Computed values

Calculations on tetragonal TiRu2Ge (space group No. 123) with PET-OMAD-S (machine-learned potential) yield a formation energy of -0.66 eV per atom.
With DFT (PBEsol), we obtain for tetragonal Pt4GaGe (space group No. 123) a formation energy of -0.46 eV per atom.
Calculations on BaCaNb2B8 (space group Immm) with DFT (PBEsol) yield a formation energy of -0.44 eV per atom.
Experimentally, NbB2 (P6/mmm) has a formation enthalpy of -251.2 kJ/mol (298 K). With DFT (PBEsol), we obtain for rhombohedral niobium diboride (NbB2) (space group No. 166) a formation energy of -0.29 eV per atom.
With r2SCAN meta-GGA, we obtain for cubic LiScAuTl (space group No. 216) a formation energy of -0.53 eV per atom.
With DFT-LDA, we obtain for TaVNi2Al2 (space group P-4m2) a formation energy of -0.28 eV per atom.
Calculations on Y3PdCu2 (space group P4/mmm) with DFT (PBEsol) yield a formation energy of -0.43 eV per atom.
Calculations on rhombohedral Ta2V3Re (space group No. 166) with MS-PBEl yield a formation energy of -0.29 eV per atom.